Simulation summary

| crystal | system | functional | remark | energy with respect to rutile-structured (P42/mnm) bulk and isolated gas-phase HCl and H2O at 0 K [meV per cation] |
|---|---|---|---|---|
| freestanding (110)-oriented rutile TiO2 (P42/mnm) film 4 cation layers thick | 2×1 cell, on both faces each of 1 O replaced by 2 Cl, 38 Å² cell | LDA on r²SCAN+rVV10 geometries | not checked against measurements; these methods wrongly put other TiO2 phases below rutile | 112.4 |